Calculated properties

Boltzmann equation in r²SCAN run on Ag2MgGeTe4 (I-4) finished: fractional contribution of intermode tunnelling to κph at T = 300 K from the phonon Boltzmann equation in r2SCAN = 7.63 %, max/min LTC anisotropy at 300 K (DFT-r2SCAN + BTE) = 1.01, worst-direction phonon thermal conductivity kph at 300 K (Boltzmann transport, r2SCAN) = 1.03 W/m-K, mean phonon Γ/ω at 300 K (r2SCAN BTE) = 3.99 %, average lattice thermal conductivity at 300 K from the Boltzmann transport equation with r2SCAN = 1.04 W/m-K